Crystal  Symmetry  Case  Theory  Remark  Result
In3Se4  R-3m  sheet, 1 layer  r2SCAN+D3(BJ)  doubtful  work function φ 5.09 eV
Lu2SiO5  #14  H incorporated on the O sublattice (site 2 of 5), site fraction 1/20  DFT (r2SCAN)  -  net spin magnetization integrated over the cell 1 μB; largest local spin magnetic moment μ_spin 0.088 μB
Sc4PtPd2Zn  #166  Ta incorporated on the Sc sublattice (14-fold site), site fraction 1/16  GAM  -  average DOS within approximately ±0.4 eV of the Fermi level 0.876 states/eV per atom
BeCdZnTe3(11-20)  #156  4.3 Å thick film  hybrid DFT (HSE06)  -  calculated energy gap 3.24 eV
HfCl2Br2  #13  vanadium incorporated on the Hf sublattice, site fraction 1/6  r2SCAN+rVV10  -  net spin magnetization integrated over the cell 1 μB; largest local spin magnetic moment μ_spin 1.072 μB
BaSrH2Br4  Pm  -  vdW-DF2  -  volume 30.1 Å^3/atom
InGa7P6Sb2  #6  -  r2SCANh  -  calculated width of the largest electronic gap close to EF 1.224 eV; calculated E_gap (HOMO-LUMO) 1.224 eV
HfNb2Si2  P4/mbm  (100) surface, 13.6 Å film  HISS+SOC  doubtful: it includes the strain energy of another functional's geometry  surface energy σ 3.02 J m⁻²
K2PdTe2  Cmc21  -  WC  -  conduction-band effective mass 0.47 m_e
Hf4NiAl  #97  Ge incorporated on the Al sublattice, site fraction 1/4  DFT-PBEsol  -  average DOS within approximately ±0.4 eV of the Fermi level 1.076 states/eV per atom
HfTi3Zn8  #156  neutral Zn monovacancy (site 3 of 4), calculated in a cell of 36 atoms  DFT-PBEsol  -  average DOS within approximately ±0.4 eV of the Fermi level 0.736 states/eV per atom; spin polarization around the Fermi energy -5.06 %; net spin magnetization integrated over the cell 13.76 μB; largest local spin magnetic moment μ_spin 1.132 μB
HfTi2C2N(11-20)  #156  4.7 Å thick film  DFT (r2SCAN)  -  average nearest-neighbor distance 2.117 Å; slab thickness d between the centres of the outermost atoms 3.213 Å; minimum atomic pair distance r_min 2.062 Å